{"compound": "TaW4Nb", "space_group": "Cmm2", "method": "MACE-MPA-0 (machine-learned potential)", "formation energy from the elements [eV/atom]": -0.03}
{"compound": "magnesium rhodium silicide (MgRhSi)", "space_group": "No. 189", "method": "optB88-vdW", "remark": "doubtful: it includes the strain energy of another functional's geometry", "formation energy from the elements [eV/atom]": -0.47}
{"compound": "Pd2PtTe3Se3", "space_group": "No. 146", "method": "TM", "formation energy from the elements [eV/atom]": -0.33}
{"compound": "scandium indium sulfide (Sc3InS6)", "space_group": "No. 146", "method": "r2SCAN+rVV10+SOC", "formation energy from the elements [eV/atom]": -1.89}